Calculated properties

| crystal | case | theory | me* [m0] |
|---|---|---|---|
| zincblende beryllium sulfide | (001) plane strained biaxially by -2% | LDA (VWN) | 0.36 |